Calculated properties

[TASK] interstitial O near the interface of HfO2/SiO2 on Si(110), 1.1 Å into the amorphous SiO2 from interface 1, the upper (110) face of Si against SiO2, bonded to 2 Si at charge 0, bonded to 2 Si at charge -2 (remark: one site in one model; shallow levels aren't counted; the defect moves or rebonds away from this site): single stable charge state over the full range of E_F in the Si gap = 0.00 e
[HISS] Si dangling bond (backed by three O) with added NH2 near the interface of SiO2 on Si(110), within non-crystalline SiO2, 4.3 Å from interface no. 2 (remark: one site in one model; shallow levels aren't counted; a lower structure may be missing): single stable charge state over the full range of E_F in the Si gap = 0.00 e